With GGA-PBEsol, we obtain for ordered CdSn0.5Ge0.5P2 [P1] a theoretical density of 4.725 g/cm3, a mean nearest-neighbour distance of 2.398 Å, an a of 7.028 Å, a unit-cell parameter b of 7.040 Å and a lattice parameter c of 8.139 Å.
Calculations on ordered Ta0.5Nb0.5O2 [Pmn2_1] (external pressure of 10 GPa) with MACE-MPA-0 (machine-learned potential) yield a volume of 11.6 A^3/atom.
With MS-PBEl, we obtain for ZrNbSi2Bi2 [P4mm] a volume of 20.4 A^3/atom.
Calculations on AlCaCuSe3 [Cm] with SG4 yield a volume of 24.9 A^3/atom.